Computed values

Formula  Case  Functional  ΔBE(Al 2p3/2) vs. the substrate peak [eV]
bare α-Al2O3(0001)  surface Al atom (bonded to 3 O, and to O of the adsorbate; 0.3 Å above the adsorbate-free surface's top heavy atom) beside intact adsorbed H2O2, coverage 0.73 per nm²  PBEsol ΔSCF on r²SCAN+rVV10 geometries  0.25